Within MACE-MPA-0 (machine-learned potential), TiGeCSi (P3m1) (remark: doubtful: it relaxed to a cell whose proportions differ from the given one's by over 8%) is found to have an elastic constant C44 of 29.97 GPa, a Poisson's ratio (Hill average) of 0.373, a longitudinal speed of sound in a polycrystal of 5.897 km/s, a transverse speed of sound in a polycrystal of 2.654 km/s and an elastic Debye temperature of 353.8 K.
The neutral aluminum vacancy (VAl) in tetragonal Al$_{2}$SbBi (P$\bar{4}$m2) (supercell size: 32 atoms) was studied in LDA, where its mean outward shift of the defect site's first shell of neighbours equals -0.398 Å and its largest shift of a host atom equals 0.485 Å.
Within PBE+D3(BJ), monoclinic molybdenum sulfoselenide (Pm) is found to have a volume of 18 Å³/atom.
A sulfur dopant on a phosphorus site (SP) (site 1 of 3) in rhombohedral ordered AlP$_{0.75}$Sb$_{0.25}$ (R3m) (1 of 12 replaced) was studied in HSE (remark: doubtful), where its net spin moment of the cell equals 1 μB.
Within GGA-PBE, the (10$\bar{1}$0) surface of hexagonal TlYMg (P$\bar{6}$2m) (t$_{film}$ = 13.1 Å) is found to have a surface energy of 1.1 J/m2.
Within LDA, the (1 1 0) surface of alpha-copper indium selenide (t$_{film}$ = 4.1 Å) is found to have an electron affinity of 4.3 eV. In experiments on CuInSe2 (chalcopyrite, I-42d), the electron affinity is 4.48 eV.
Within PET-OMat-S (machine-learned potential), the neutral mercury vacancy (VHg) in rhombohedral HgK$_{4}$P$_{2}$ (R$\bar{3}$m) (supercell size: 28 atoms, reference: pure elements) is found to have a formation energy of 2.6 eV.
Within GGA-PBE, the (1 1 0) surface of cubic zirconium orthosilicate (F$\bar{4}$3m) (t$_{film}$ = 11.7 Å) is found to have a surface energy of 1.4 J/m2.
The neutral silicon vacancy (VSi) (site 1 of 2) in orthorhombic ordered Ge$_{0.25}$Si$_{0.75}$O$_{2}$ (Cmmm) (supercell size: 24 atoms, reference: pure elements) was studied in SevenNet-l3i5 (machine-learned potential), where its formation energy equals 14.4 eV.
In substituting for Si in Mo5B2Si (Fmmm) (1 in 4) was studied in GGA-PBEsol, where its density of states within about 0.4 eV of the Fermi level equals 0.624 states/eV per atom.
Within PBE+D3(BJ), a 2D slab of SnGeSe$_{2}$S$_{2}$ is found to have an electron affinity of 5.6 eV.
Within RPBE, the (010) surface of CdZnF4 (Cmmm) (14.0 Å film) (remark: doubtful: it includes the strain energy of another functional's geometry) is found to have a surface energy of 0.2 J/m2.
The (11-20) surface of PbSnO2 (R3m) (5.7 Å film) was studied in GGA-PBE, where its electron affinity equals 3.2 eV.
Within LDA, the (11-20) surface of CaZn2Sb2 (P-3m1) (4.4 Å film) is found to have an ionization potential of 4.8 eV.
Within GGA-PBEsol, a nickel dopant on a silicon site (NiSi) in trigonal Co$_{3}$Ti$_{3}$GeSi$_{2}$ (P31m) (1 of 6 replaced) is found to have a lattice constant a of 6.046 Å, a lattice constant c of 3.639 Å, a mean distance from the doped site to its 9 nearest neighbours of 2.444 Å and a change in volume per atom of -0.262 %.
Y2Sc3InN6 (Cm) was studied in GGA-PBEsol (remark: doubtful: it includes the strain energy of another functional's geometry), where its energy of mixing from Sc5InN6 and Y5InN6 in the C2/m structure equals 40.48 meV/atom.